Simulation summary

[ωB97M-V//ωB97X-D3(BJ)] ligand redistribution GaF3(g) + AlI3(g) → GaF2I(g) + AlFI2(g) (remark: not checked against measurements): enthalpy of reaction at 298 K = -85.1 kJ/mol, Gibbs free energy of the products relative to the reactants at 100 °C and 1 bar = -93.4 kJ/mol, Gibbs free energy of the products relative to the reactants at 200 °C and 1 bar = -95.9 kJ/mol, Gibbs free energy of the products relative to the reactants at 300 °C and 1 bar = -98.5 kJ/mol, Gibbs free energy of the products relative to the reactants at 400 °C and 1 bar = -101.1 kJ/mol